{"formula": "TiTaAl2", "sg": "P4/mmm, no. 123", "case": "Ga dopant on an Al site (Ga_Al), substituted fraction x = 1/16", "xc": "HSE06 hybrid DFT", "DOS near EF (about ±0.4 eV) [states/eV per atom]": 0.440}
{"formula": "Cu3SbS4", "sg": "Pmn21", "xc": "GGA-PBEsol", "DOS near EF (about ±0.4 eV) [states/eV per atom]": 0.334}
{"formula": "Pt6CuSb", "sg": "Fm-3m, no. 225", "case": "In dopant on a Sb site (In_Sb), substituted fraction x = 1/4", "xc": "GGA-PBEsol", "DOS near EF (about ±0.4 eV) [states/eV per atom]": 0.779}
{"formula": "Zr2TaRh", "sg": "P4/mmm, no. 123", "case": "Hf dopant on a Ta site (Hf_Ta), substituted fraction x = 1/8", "xc": "r2SCAN meta-GGA", "DOS near EF (about ±0.4 eV) [states/eV per atom]": 0.838}
{"formula": "Mg2Pd", "sg": "I41/amd, no. 141", "case": "neutral Mg vacancy (V_Mg) (14-fold site), 48-atom supercell", "xc": "MS-PBEl", "DOS near EF (about ±0.4 eV) [states/eV per atom]": 0.379}
{"formula": "C11b Ti2Pd", "case": "Pt dopant on a Ti site (Pt_Ti), substituted fraction x = 1/18", "xc": "GGA-PBEsol", "DOS near EF (about ±0.4 eV) [states/eV per atom]": 0.882}
{"formula": "Sr2MgAl7", "sg": "P-4m2, no. 115", "xc": "HSE06 hybrid DFT", "DOS near EF (about ±0.4 eV) [states/eV per atom]": 0.194}
{"formula": "RuRhPt6", "sg": "P4/mmm, no. 123", "case": "neutral Pt on the Ru site (Pt_Ru), 32-atom supercell", "xc": "HSE06 hybrid DFT", "DOS near EF (about ±0.4 eV) [states/eV per atom]": 1.100}